At the PBE0 level, orthorhombic LiHS (space group Ama2) (remark: without LO-TO splitting) shows a top zone-centre optical mode of 2684 cm-1. According to r2SCAN, monoclinic LiSn₂I₅ (space group C2) (+2% uniaxial strain along [100], other dimensions held) (remark: without LO-TO splitting) has a top zone-centre optical mode of 205 cm-1. At the PBEsol level, hexagonal HfNbCAl (space group P6₃mc) (remark: without LO-TO splitting) shows a top zone-centre optical mode of 633 cm-1. At the HSE06 level, trigonal Ba₃HfZrTiO₉ (space group P3m1) (+2% biaxial strain in the (0001) plane) (remark: without LO-TO splitting) shows a top zone-centre optical mode of 765 cm-1. According to r2SCAN, rhombohedral ordered In₀.₂Ga₀.₈Sb (space group R3m) (+1.2% biaxial strain in the (0001) plane) (remark: without LO-TO splitting) has a top zone-centre optical mode of 218 cm-1. According to PBEsol, rhombohedral MgGa₂HfO₆ (space group R3) (remark: without LO-TO splitting) has a top zone-centre optical mode of 671 cm-1. According to HSE06, ZrCo2As2 (space group I4/mmm) (on the lattice of ZrCo2P2) (remark: without LO-TO splitting) has a top zone-centre optical mode of 417 cm-1. At the PBEsol level, rhombohedral Sc₄Al₃N₇ (space group R3m) (remark: without LO-TO splitting) shows a top zone-centre optical mode of 738 cm-1. At the PBEsol level, tetragonal TiVGe (space group I4/mmm) (+1% uniaxial strain along [100]) (remark: without LO-TO splitting) shows a top zone-centre optical mode of 327 cm-1. At the HSE06 level, rhombohedral KLiSe₆At₂ (space group R3) (remark: without LO-TO splitting) shows a top zone-centre optical mode of 363 cm-1. According to r2SCAN+D3(BJ), monoclinic GaSeBr (space group P2₁/m) (on the lattice of GaSeCl) (remark: without LO-TO splitting) has a top zone-centre optical mode of 338 cm-1. According to rVV10, rhombohedral TiF (space group R3̄m) (+1% biaxial strain in the (0001) plane) (remark: without LO-TO splitting) has a top zone-centre optical mode of 503 cm-1.